## borophosphosilicate glass with a 3:2:14 molar ratio of boron to phosphorus to silicon (model composition Si₂₈B₆P₄O₇₅), reaction Si-O + CH3OH → Si-OCH3 + H-O of one molecule with one Si-O bond, single typical site: bond length 1.61 Å, Si under attack with 4 O neighbors, departing O with 2 Si neighbors and a bond angle of 137°
PBE0-D3(BJ) on r2SCAN+rVV10 geometries results
remark: not checked against measurements; the glass is a bond-switching model
pre-reactive complex energy relative to the separated reactants (free molecule and empty glass): 0.20 eV

## phosphosilicate glass with one P to eight Si (modelled as Si32P4O74), reaction P-O + CH3OH → P-OCH3 + H-O of one molecule with one P-O bond, at one 1.56 Å bond picked as typical, with the attacked P bonded to 4 O, and the leaving O to 1 P and 1 Si at an angle of 144° to the bond
PBE0-D3(BJ) on r2SCAN+rVV10 geometries results
remark: not checked against measurements; the glass is a bond-switching model
pre-reactive complex energy relative to the separated reactants (free molecule and empty glass): -0.58 eV

## a-ZnSnO₃, reaction Zn-O + H2 → Zn-H + H-O of one molecule with one Zn-O bond, one typical scissile bond of 2.07 Å, first coordination shell of the attacked Zn: 4 O, of the leaving O: 3 Zn, 1 Sn at 80°, 109° and 125° from the bond
r2SCAN on r2SCAN+rVV10 geometries results
remark: not checked against measurements; a learned potential made the glass; other bonds change too; the search is unsure in glasses with a metal; the energy may include a settling of the glass
pre-reactive complex energy relative to the separated reactants (free molecule and empty glass): 0.71 eV

## a-HfSiO₄, reaction Hf-O + CH3OH → Hf-OCH3 + H-O of one molecule with one Hf-O bond, one site picked for a low-lying product, d(Hf–O) = 1.87 Å, ∠Hf–O–Hf = 149°, attacked Hf bound to 6 O, leaving O to 2 Hf
PBE0-D3(BJ) on r2SCAN+rVV10 geometries results
remark: not checked against measurements; a learned potential made the glass; other bonds change too; the search is unsure in glasses with a metal
pre-reactive complex energy relative to the separated reactants (free molecule and empty glass): -0.35 eV

## Si₅₂N₅₆H₁₆ supercell representing Si-rich amorphous SiN:H with 13 at% H, reaction Si-H + NH3 → Si-NH2 + H2 of one molecule with one Si-H bond, at one 1.49 Å bond picked for a low product, with the attacked Si bonded to 1 H, 2 N and 1 Si, and the leaving H to 1 Si
rev-vdW-DF2 on r2SCAN+rVV10 geometries results
remark: not checked against measurements; the glass is a bond-switching model
pre-reactive complex energy relative to the separated reactants (free molecule and empty glass): -0.44 eV

## a-ZrO₂, reaction Zr-O + H2S → Zr-SH + H-O of one molecule with one Zr-O bond, one representative bond, d(Zr–O) = 2.04 Å, forming ∠Zr–O–Zr = 106° and 142°, attacked Zr bound to 6 O, leaving O to 3 Zr
r2SCAN on r2SCAN+rVV10 geometries results
remark: not checked against measurements; a learned potential made the glass; other bonds change too; the search is unsure in glasses with a metal
pre-reactive complex energy relative to the separated reactants (free molecule and empty glass): 2.65 eV

## a-GeSe₂, reaction Ge-Se + HCl → Ge-Cl + H-Se of one molecule with one Ge-Se bond, single typical site: bond length 2.36 Å, Ge under attack with 4 Se neighbors, departing Se with 2 Ge neighbors and a bond angle of 102°
PBE0-D3(BJ) on r2SCAN+rVV10 geometries results
remark: not checked against measurements; a learned potential made the glass
pre-reactive complex energy relative to the separated reactants (free molecule and empty glass): 0.33 eV

## amorphous SiOCN (hydrogen content 11 at.%, cell composition Si₄₀O₄₀N₁₈C₁₀H₁₄), reaction Si-O + CH3OH → Si-OCH3 + H-O of one molecule with one Si-O bond, at one 1.68 Å bond picked for a low product, with the attacked Si bonded to 2 O, 1 N and 1 C, and the leaving O to 2 Si at an angle of 153° to the bond
r2SCAN+rVV10 results
remark: not checked against measurements; the glass is a bond-switching model
pre-reactive complex energy relative to the separated reactants (free molecule and empty glass): -0.76 eV